DFT results

rhombohedral ordered AlP₀.₆Sb₀.₄ [R3m] by PBE => hole mass (harmonic mean over directions) 0.249 m_e
Ga7AlP8 [P-4m2], +2.4% biaxial strain in the (001) plane, other dimensions held by r2SCAN+D3(BJ) => mean electron effective mass 0.33 electron masses